According to r²SCAN+rVV10, the AlZn2Y3 (01-13) surface (P-3m1, #164) has a workfunction of 3.5 eV.
According to LDA, the orthorhombic platinum silicide (210) surface has a workfunction of 5.3 eV. Experimentally, PtSi (Pnma) has a work function of 5.4 eV (300 K).
At the r²SCAN+rVV10 level, the Al2Fe3Ge (010) surface (C2/m, #12) shows a workfunction of 4.7 eV.
According to PBEsol, the Heusler AlHfNi2 (211) surface (Fm-3m, #225) (no spin) has a workfunction of 3.9 eV.
According to r2SCAN, the Cu4ScLa (10-13) surface (P6/mmm, #191) has a workfunction of 3.3 eV.
At the r2SCAN level, the Sc4P3Te (0001) surface (P63/mmc, #194) shows a workfunction of 4.7 eV.
According to PBEsol, the Ga2Ta3N (110) surface (P4132, #213) has a workfunction of 4.3 eV.
At the r2SCAN level, the Cu3Pd4 (101) surface (C2/m, #12) shows a workfunction of 4.9 eV.
At the r2SCAN level, the Cu4CaP2 (10-17) surface (R-3m, #166) shows a workfunction of 4.2 eV.
At the r²SCAN+rVV10 level, the Ir5Sc3Si2 (201) surface (P4/mbm, #127) shows a workfunction of 4.0 eV.
According to r2SCAN, the tau-manganese aluminum (201) surface (P4/mmm, #123) has a workfunction of 4.3 eV.
According to r2SCAN, the MoNb2 (103) surface (I4/mmm, #139) has a workfunction of 4.6 eV.
At the r2SCAN level, the (013) surface of PdCuZn3 (Pnma) shows a workfunction of 4.5 eV.
At the r2SCAN level, the NaCl-type zirconium monoboride (311) surface shows a workfunction of 2.8 eV. In the lab, ZrB (Fm-3m) shows a work function of 4.48 eV (Richardson work function, thermionic emission).
According to r2SCAN, the PdBiS (201) surface (P213, #198) has a workfunction of 4.7 eV.
At the r2SCAN level, the Cu3GeS4 (102) surface (I-42m, #121) shows a workfunction of 5.5 eV.